1. Ti6Zn5Ga (Cmmm): r2SCAN mean atoms-in-molecules (AIM) basin volume for Ti 12.1 Å³, mean atoms-in-molecules (AIM) basin volume for Zn 18.0 Å³, mean atoms-in-molecules (AIM) basin volume for Ga 20.5 Å³